DFT results

hybrid DFT (HSE06) gives CaYAgTe3 (Cmcm, #63) a calculated energy band gap of 1.33 eV.